With r2SCAN+rVV10, we obtain for hexagonal Rb2Si4O9 (P-62m) a crystal density of 2.59 g/cc, a signed distance to the hull of all other phases (positive above) of 118 meV per atom and an E_coh per atom of 5.88 eV/atom. In the lab, Rb2Si4O9 (amorphous) shows a density of 2.862 g/cm³.

With r2SCAN+rVV10, we obtain for orthorhombic Na2SrTeI2 (Ibam) a crystal density of 4.11 g/cc, a signed distance to the hull of all other phases (positive above) of 29 meV per atom and an E_coh per atom of 3.23 eV/atom.

Calculations on LiYMgBN3 (P3m1) with DFT-r2SCAN yield a crystal density of 3.29 g/cc, a signed distance to the hull of all other phases (positive above) of 75 meV per atom and an E_coh per atom of 5.25 eV/atom.

Calculations on Ca6Zr7Tc(BO3)14 (P1) with DFT-r2SCAN yield a crystal density of 3.82 g/cc, a signed distance to the hull of all other phases (positive above) of 67 meV per atom and an E_coh per atom of 6.82 eV/atom.

With DFT-r2SCAN, we obtain for Pt5Cu (Cmmm) a crystal density of 19.55 g/cc, a signed distance to the hull of all other phases (positive above) of 6 meV per atom, an E_coh per atom of 5.48 eV/atom and a Fermi-level density of states of 0.89 per eV per atom.

With DFT-r2SCAN, we obtain for Ni3GaSi5 (P3m1) a crystal density of 5.42 g/cc, a signed distance to the hull of all other phases (positive above) of -3 meV per atom, an E_coh per atom of 4.82 eV/atom and a Fermi-level density of states of 0.19 per eV per atom.

With DFT-r2SCAN, we obtain for orthorhombic ScGe4 (Cmcm) (no spin) a crystal density of 6.00 g/cc, an E_coh per atom of 4.10 eV/atom and a Fermi-level density of states of 0.359 per eV per atom.

With r2SCAN+rVV10, we obtain for BaSrNi2O6 (P-6m2) a crystal density of 5.87 g/cc and an E_coh per atom of 5.08 eV/atom.

With DFT-r2SCAN, we obtain for hexagonal Zr4C3As (P63/mmc) a crystal density of 6.70 g/cc, a signed distance to the hull of all other phases (positive above) of 2 meV per atom, an E_coh per atom of 7.14 eV/atom and a Fermi-level density of states of 0.23 per eV per atom.

Calculations on hexagonal Mo4AuN2 (P63/mmc) with DFT-r2SCAN yield a crystal density of 11.36 g/cc, an E_coh per atom of 5.30 eV/atom and a Fermi-level density of states of 0.624 per eV per atom.

Calculations on orthorhombic Sc4Cr5WO24 (Cmm2) with DFT-r2SCAN yield a crystal density of 3.43 g/cc, a signed distance to the hull of all other phases (positive above) of 31 meV per atom and an E_coh per atom of 5.65 eV/atom.

Calculations on hexagonal NaSnP (P63mc) with r2SCAN+rVV10 yield a crystal density of 3.81 g/cc, a signed distance to the hull of all other phases (positive above) of -40 meV per atom and an E_coh per atom of 3.11 eV/atom.

Calculations on orthorhombic ScZr2VN4 (Cmmm) with DFT-r2SCAN yield a crystal density of 6.15 g/cc, an E_coh per atom of 6.75 eV/atom and a Fermi-level density of states of 0.209 per eV per atom.

With DFT-r2SCAN, we obtain for monoclinic ScHf4Ti2N8 (C2/m) a crystal density of 9.29 g/cc, a signed distance to the hull of all other phases (positive above) of 26 meV per atom, an E_coh per atom of 7.10 eV/atom and a Fermi-level density of states of 0.23 per eV per atom.

With DFT-r2SCAN, we obtain for tetragonal GdAg8CuHg14Ga8S32 (P-4) a crystal density of 6.03 g/cc, a signed distance to the hull of all other phases (positive above) of 35 meV per atom and an E_coh per atom of 2.90 eV/atom.

Calculations on orthorhombic Gd2Bi4O9 (Ibam) with DFT-r2SCAN yield a crystal density of 8.31 g/cc, a signed distance to the hull of all other phases (positive above) of 38 meV per atom and an E_coh per atom of 4.94 eV/atom.

Calculations on orthorhombic Co2C (Pnnm) with DFT-r2SCAN yield a crystal density of 7.98 g/cc, a signed distance to the hull of all other phases (positive above) of 251 meV per atom, an E_coh per atom of 5.44 eV/atom and a Fermi-level density of states of 0.46 per eV per atom. In the lab, it shows a density of 7.76 g/cm³.

Calculations on rhombohedral SrPd7BrF15 (R3) with r2SCAN0 yield a crystal density of 6.07 g/cc and a signed distance to the hull of all other phases (positive above) of 57 meV per atom.

With DFT-r2SCAN, we obtain for monoclinic Mg2TaN3 (C2/m) a crystal density of 7.23 g/cc, a signed distance to the hull of all other phases (positive above) of -205 meV per atom and an E_coh per atom of 5.61 eV/atom.

Calculations on Sr2TeSe (R-3m) with DFT-r2SCAN yield a crystal density of 4.64 g/cc, a signed distance to the hull of all other phases (positive above) of 17 meV per atom and an E_coh per atom of 4.29 eV/atom.

With r2SCAN+rVV10, we obtain for Rh3SbTe2 (P63/mmc) a crystal density of 9.75 g/cc, a signed distance to the hull of all other phases (positive above) of 39 meV per atom, an E_coh per atom of 4.62 eV/atom and a Fermi-level density of states of 0.48 per eV per atom.

Calculations on ScCoC2 (P4/nmm) with DFT-r2SCAN yield a crystal density of 5.31 g/cc, a signed distance to the hull of all other phases (positive above) of 9 meV per atom, an E_coh per atom of 6.34 eV/atom and a Fermi-level density of states of 0.11 per eV per atom.

Calculations on tetragonal Mg3BeTe4 (I-42m) with DFT-r2SCAN yield a crystal density of 4.01 g/cc, a signed distance to the hull of all other phases (positive above) of 30 meV per atom and an E_coh per atom of 3.13 eV/atom.

Calculations on trigonal NaSr3Mn4O12 (P-3m1) with DFT-r2SCAN yield a crystal density of 5.06 g/cc, a signed distance to the hull of all other phases (positive above) of 56 meV per atom, an E_coh per atom of 5.05 eV/atom and a Fermi-level density of states of 0.50 per eV per atom.

Calculations on triclinic Sr3Y8CrF32 (P1) with r2SCAN0 yield a crystal density of 4.62 g/cc.

With DFT-r2SCAN, we obtain for YAgO2 (R-3m) a crystal density of 5.76 g/cc, a signed distance to the hull of all other phases (positive above) of -6 meV per atom and an E_coh per atom of 5.65 eV/atom.

Calculations on TlBaBiTeO6 (F-43m) with r2SCAN+rVV10 yield a crystal density of 8.43 g/cc, a signed distance to the hull of all other phases (positive above) of 26 meV per atom and an E_coh per atom of 4.32 eV/atom.

Calculations on Li2Nb3Ga7O2 (Pmma) with DFT-r2SCAN yield a crystal density of 6.94 g/cc, a signed distance to the hull of all other phases (positive above) of 203 meV per atom, an E_coh per atom of 4.25 eV/atom and a Fermi-level density of states of 0.31 per eV per atom.

Calculations on rhombohedral PbMg2ZrO6 (R-3) with DFT-r2SCAN yield a crystal density of 6.19 g/cc and an E_coh per atom of 5.46 eV/atom.

Calculations on tetragonal Mg5Bi2Te2 (P42/nmc) with r2SCAN+rVV10 yield a crystal density of 4.59 g/cc, a signed distance to the hull of all other phases (positive above) of 13 meV per atom and an E_coh per atom of 2.75 eV/atom.

With r2SCAN+U+rVV10, we obtain for LiCa2Mg12Ni4AlO20 (P-1) a crystal density of 4.20 g/cc and a signed distance to the hull of all other phases (positive above) of 57 meV per atom.

Calculations on Mg31BeSe32 (P-43m) with HSEsol yield a crystal density of 3.34 g/cc and a signed distance to the hull of all other phases (positive above) of 37 meV per atom.